First-principles data

[r2SCAN+rVV10//rev-vdW-DF2] HCOOH* → CHOH* + O* step on the (0001) facet of Ru precovered with 1.3 DMBD per nm², 1.59 nm² cell, dmbd: 2,3-dimethylbutadiene (remark: the same calculation in rev-vdW-DF2 missed its lab check on clean surfaces' barriers; an adsorbed state may be short-lived): transition-state energy relative to the separately adsorbed products = 1.39 eV
[DFT (r2SCAN)] TiN [Fm-3m], ordered alloy with Mo on 1 of 8 Ti sites, neutral Ti7MoN8 cell of symmetry Fm-3m: mean a-axis lattice parameter in terms of the host cell = 4.241 Å